| formula | system | method | remark | result |
|---|---|---|---|---|
| MoOCl₄ adsorbed on the Mo(321) surface precovered with 10.8 × 10^14 H atoms/cm² | in-plane cell area 1.11 nm² | rev-vdW-DF2 | it may split as it lands | shortest bond from adsorbate Mo to surface Mo 2.64 Å; shortest bond from adsorbate Cl to surface Mo 2.46 Å; shortest bond from adsorbate O to surface Mo 2.05 Å; longest Mo-Cl bond length within the adsorbate 2.58 Å; Mo-O bond length within the adsorbate 2.01 Å |
| MoO₂(NH)Br₂ on β-Mo₂N(001) with both Mo and N atoms in the terminating layer | - | rev-vdW-DF2 | some starts fell apart, so it may be short-lived | shortest bond from adsorbate Mo to surface Mo 2.87 Å; shortest bond from adsorbate Br to surface Mo 2.59 Å; shortest bond from adsorbate N to surface Mo 1.96 Å; shortest bond from adsorbate O to surface Mo 1.93 Å; longest Mo-Br bond length within the adsorbate 2.87 Å; Mo-N bond length within the adsorbate 1.92 Å |